Calculations on Ga on La's site in rhombohedral LaAlO3 (R-3c) with DD-RSH-CAM (remark: the carriers may be the host's own; a charge may not be stable) yield a highest stable charge of 2 e. With HSE06 hybrid DFT, we obtain for an interstitial As atom in monoclinic BiSbTe3 (P2/m) (alloy with ordered site occupancies) (remark: a lower state may be missing; a further charge may be stable; this method missed its lab check) a highest stable charge of 3 e and a lowest stable charge of -1 e. Calculations on substitutional Pd on the Al site in cubic GaAl3P4 (P-43m) (alloy with ordered site occupancies) with HSE06 hybrid DFT yield a highest stable charge of 1 e and a lowest stable charge of -2 e. Calculations on substitutional Co on the La site in hexagonal lanthanum oxide with r2SCAN with HSE06 band edges (remark: a further charge may be stable; the carriers may be the host's own; a charge may not be stable; this method missed its lab check) yield a highest stable charge of 4 e.